Formula  Space group  Case  Theory  Remark  Result  expt.
GdTe3  Cmcm  -  rVV10+SOC  -  near-Fermi-level density of states (DOS, window half-width ≈ 0.2 eV) 0.369 states/eV per atom; maximum atom-resolved spin moment 6.708 μ_B; maximum magnitude of the site-projected orbital moment 0.085 μ_B  -
HfCu4Zn4  I4/mmm  (100) surface, 4.2 Å film  r²SCAN  -  average nearest-neighbour interatomic distance 2.600 Å; distance between the top and bottom atomic planes of the slab 2.840 Å; minimum nearest-neighbour distance 2.577 Å  -
Na2ZrGe2SO6  P1  close pair  MACE-MPA-0 (machine-learned potential)  -  pair interaction energy (negative = attractive) 0.260 eV  -
okayamalite (Ca2B2SiO7)  -  -  HSE06  -  calculated largest gap near EF 7.753 eV; calculated energy of the lowest unoccupied state relative to the highest occupied state 7.753 eV  -
melilite-type Sr2CuSi2O7  -  indium substitutional on copper, on 1 of 4 sublattice sites  AM05  -  net spin magnetic moment per cell 2 μ_B; maximum atom-resolved spin moment 0.490 μ_B  -
AlB2-type ZrB2  P6/mmm  Al substituting for Zr, 1 in 8  PBEsol+SOC  -  near-Fermi-level density of states (DOS, window half-width ≈ 0.4 eV) 0.103 states/eV per atom  -
NbIrCo  P63/mmc  (10-10) surface, 10.9 Å film  LDA  -  near-Fermi-level density of states (DOS, window half-width ≈ 0.2 eV) 0.745 states/eV per atom  -
Ta2RuCoSi2  R-3m  (11-20) surface, 7.8 Å film  BEEF-vdW  doubtful: it includes the strain energy of another functional's geometry  specific surface energy 1.99 J/m²  -
Zr4CN2  Imma  -  vdW-DF-C09  doubtful: it includes the strain energy of another functional's geometry  formation enthalpy -1.64 eV per atom  -
fcc Tm  -  -  HSEsol  -  net spin moment 1.00 Bohr magnetons per atom  Tm (P63/mmc): saturation moment per atom 7.14 μB (extrapolated to 0 K)
β-Pt2Si  -  aluminum substitutional on platinum (11-fold site), Al doping level: 5.56%  r²SCAN  -  near-Fermi-level density of states (DOS, window half-width ≈ 0.4 eV) 0.183 states/eV per atom  -
Pd4Cu3As  I4/mmm  -  optB88-vdW  -  near-Fermi-level density of states (DOS, window half-width ≈ 0.4 eV) 0.424 states/eV per atom  -
SnSi3C  Imm2  -  HSE06  doubtful: it includes the strain energy of another functional's geometry  formation enthalpy 0.41 eV per atom  -
Mo2RhNi  I4/mmm  -  rMS-RPBEl  doubtful: it includes the strain energy of another functional's geometry  formation enthalpy -0.07 eV per atom  -
Ta3Nb5P8  Cm  bismuth substitutional on phosphorus (site 4 of 8), on 1 of 16 sublattice sites  r²SCAN  -  near-Fermi-level density of states (DOS, window half-width ≈ 0.4 eV) 0.217 states/eV per atom  -
Mg3N2 (10-10)  P6_3/mmc  6.0 Å thick film  TASK  -  ionization energy 2.78 eV  -